First-principles data

DFT (LDA) predicts that hexagonal RuTa2N (P-6m2) has a cell volume per atom of 13.1 Å3/atom.

DFT-PBEsol gives triclinic In2Zn2MgSe6 (P1) ((100) biaxial strain, ε∥ = +2%, ε⊥ = 0) (remark: without LO-TO splitting) a highest phonon wavenumber at q = 0 (without LO–TO splitting) of 298 cm^-1.

DFT-r2SCAN predicts that Sr4ZnAu (P4/mmm) (remark: without LO-TO splitting) has a highest phonon wavenumber at q = 0 (without LO–TO splitting) of 121 cm^-1.

DFT-PBEsol gives tetragonal Cu2AgPS4 (I-42m) a lowest zone-center optical phonon frequency (negative if imaginary) of 34.44 cm^-1.

DFT (LDA) predicts that Ca2Zn3CdGa2Al2 (C2) (remark: doubtful: it includes the strain energy of another functional's geometry) has a ΔEf of -0.31 eV/atom.

DFT-r2SCAN gives monoclinic Al4Pd3CuZr4 (P2/m) (remark: doubtful: the cells may be in different spin or electronic states, so their differences needn't come from the stated change) an enthalpy of mixing ΔH_mix from the Imma end members ZrCuAl and ZrPdAl of -9.293 meV/atom.

MACE-MPA-0 (machine-learned potential) predicts that Na2Tl3Br5 (C2/m) (remark: without LO-TO splitting) has a highest phonon wavenumber at q = 0 (without LO–TO splitting) of 143 cm^-1.

DFT-PBEsol gives tetragonal Sr2GeO4 (I4/mmm) a cell volume per atom of 12.8 Å3/atom.